First-principles data

According to HSE06, WMoCu2O7 in P-1, No. 2 has a theoretical band gap of 1.2 eV.
At the HISS level, Mo2SSe3 in Pmc21 shows a theoretical band gap of 1.5 eV.